{"compound": "gaseous ZrPhCl3⁻", "system": "doublet, anion of: trichloro(phenyl)zirconium", "method": "ωB97X-D3(BJ)", "Zr-C distance (center to ligand) [Å]": 2.251, "Zr-Cl distance (center to ligand) [Å]": 2.431, "smallest C-Zr-Cl angle [degrees]": 99, "largest C-Zr-Cl angle [degrees]": 119, "smallest Cl-Zr-Cl angle [degrees]": 105, "largest Cl-Zr-Cl angle [degrees]": 130}
{"compound": "gaseous Zr(iPr)Cl3⁻", "system": "doublet, anion of: trichloro(isopropyl)zirconium", "method": "ωB97X-D3(BJ)", "Zr-C distance (center to ligand) [Å]": 2.255, "Zr-Cl distance (center to ligand) [Å]": 2.444, "smallest C-Zr-Cl angle [degrees]": 95, "largest C-Zr-Cl angle [degrees]": 124, "smallest Cl-Zr-Cl angle [degrees]": 105, "largest Cl-Zr-Cl angle [degrees]": 135}
{"compound": "gaseous Zr(CH2SiMe3)Cl3", "method": "PBE0-D3(BJ)", "Zr-C distance (centre to ligand) [Å]": 2.150, "Zr-Cl distance (centre to ligand) [Å]": 2.334, "intrinsic atomic orbital charge on the central Zr [e]": 1.31, "Bader charge on the central Zr [e]": 2.31}
{"compound": "gaseous Zr(CF3)Cl3", "system": "name: trichloro(trifluoromethyl)zirconium", "method": "ωB97X-D3(BJ)", "Zr-C distance [Å]": 2.277, "Zr-Cl distance (center to ligand) [Å]": 2.307, "C-Zr-Cl angle [degrees]": 106, "Cl-Zr-Cl angle [degrees]": 113}
{"compound": "gaseous ZrEtCl2", "system": "name: dichloro(ethyl)zirconium", "method": "ωB97X-D3(BJ)", "Zr-C distance (center to ligand) [Å]": 2.186, "Zr-Cl distance (center to ligand) [Å]": 2.351, "C-Zr-Cl angle [degrees]": 113, "Cl-Zr-Cl angle [degrees]": 125}
{"compound": "gaseous ZrMe4", "system": "name: tetramethylzirconium", "method": "ωB97X-D3(BJ)", "Zr-C distance (center to ligand) [Å]": 2.216, "C-Zr-C angle [degrees]": 109}
{"compound": "gaseous Zr(CH2tBu)Cl3", "method": "PBE0-D3(BJ)", "Zr-C distance (centre to ligand) [Å]": 2.176, "Zr-Cl distance (centre to ligand) [Å]": 2.334, "intrinsic atomic orbital charge on the central Zr [e]": 1.31, "Bader charge on the central Zr [e]": 2.31}